First-principles data

Ti2CoPt (P2/m, monoclinic) was studied in r2SCAN+SOC, where its magneto-crystalline anisotropy energy density K_MCA equals 0.42 MJ/m³, its MAE equals 0.15 meV per magnetic atom and its μ₀M_spin equals 0.06 T.
Sr4Mn3O8Cl2 (I4/mmm, tetragonal) was studied in r2SCAN+U, where its bulk-to-shear modulus ratio equals 1.32, its longitudinal wave speed cL equals 5.54 km/s, its vt equals 3.40 km/s, its vm equals 3.76 km/s, its Debye characteristic temperature equals 462 K and its glass limit of κ_lat equals 1.2 W m-1 K-1.